DFT results

| crystal | symmetry | method | result | experimental value |
|---|---|---|---|---|
| SmMg₂Zr | Fm3̄m | DFT-r2SCAN | theoretical density 4.77 g/cm^3; energy above the convex hull of competing phases 134 meV/atom; Fermi-level density of states 0.77 per eV per atom | - |
| Si₂(CN₂)N₂ | Aea2 | DFT-r2SCAN | theoretical density 2.24 g/cm^3; energy above the convex hull of competing phases 84 meV/atom | - |
| Fe2SbTe3 | Pm | DFT-r2SCAN | theoretical density 7.99 g/cm^3; energy above the convex hull of competing phases 96 meV/atom; cohesive energy E_c 3.14 eV per atom; Fermi-level density of states 0.10 per eV per atom | - |
| Ca₂Tl₃Bi₃ | Pmmm | r2SCAN+rVV10 | theoretical density 9.33 g/cm^3; energy above the convex hull of competing phases 43 meV/atom; cohesive energy E_c 2.83 eV per atom; Fermi-level density of states 0.38 per eV per atom | - |
| LiCuMgCl₄ | Imma | r2SCAN+rVV10 | theoretical density 2.92 g/cm^3; energy above the convex hull of competing phases 15 meV/atom; cohesive energy E_c 3.56 eV per atom | - |
| Mg₈Os₃SiH₁₈ | Cmmm | DFT-r2SCAN | theoretical density 4.74 g/cm^3; energy above the convex hull of competing phases 5 meV/atom; cohesive energy E_c 3.20 eV per atom | - |
| Zr3Hg2H5 | P4/nmm | r2SCAN+rVV10 | theoretical density 9.23 g/cm^3; energy above the convex hull of competing phases 32 meV/atom; cohesive energy E_c 3.60 eV per atom; Fermi-level density of states 0.29 per eV per atom | - |
| Rb6Sr3P4S16 | I-4c2 | r2SCAN+rVV10 | theoretical density 2.96 g/cm^3; energy above the convex hull of competing phases 80 meV/atom; cohesive energy E_c 3.82 eV per atom | - |
| ZrTe3 | P21/m | rev-vdW-DF2 | theoretical density 6.76 g/cm^3; energy above the convex hull of competing phases -28 meV/atom; Fermi-level density of states 0.31 per eV per atom | density 6970 kg/m³ |
| ZrGeTe | I4/mmm | DFT-r2SCAN | theoretical density 5.99 g/cm^3; energy above the convex hull of competing phases 15 meV/atom; cohesive energy E_c 4.82 eV per atom; Fermi-level density of states 0.23 per eV per atom | ZrGeTe (tetragonal, P4/nmm): density 7.51 g/cm³ (directly measured, not X-ray) |
| ZnInIO₆ | P3̄1c | r2SCAN+rVV10 | theoretical density 6.47 g/cm^3; energy above the convex hull of competing phases 40 meV/atom; cohesive energy E_c 3.65 eV per atom | - |
| ThSnS3 | Pnma | r2SCAN+rVV10 | theoretical density 5.92 g/cm^3; energy above the convex hull of competing phases 60 meV/atom; cohesive energy E_c 5.36 eV per atom | - |
| Hg3O2F2 | I213 | r2SCAN+rVV10 | theoretical density 10.37 g/cm^3; energy above the convex hull of competing phases 84 meV/atom; cohesive energy E_c 2.29 eV per atom | - |
| CsRh₂Si₂ | I4/mmm | DFT-PBE | theoretical density 5.31 g/cm^3; energy above the convex hull of competing phases 148 meV/atom; cohesive energy E_c 4.76 eV per atom; Fermi-level density of states 0.46 per eV per atom | - |
| LaNdThAl₆ | P6mm | DFT-r2SCAN | theoretical density 5.13 g/cm^3; energy above the convex hull of competing phases 23 meV/atom; Fermi-level density of states 0.48 per eV per atom | - |
| RhPtGe₂ | P2₁/c | DFT-r2SCAN | theoretical density 11.69 g/cm^3; energy above the convex hull of competing phases 34 meV/atom; cohesive energy E_c 5.26 eV per atom; Fermi-level density of states 0.24 per eV per atom | - |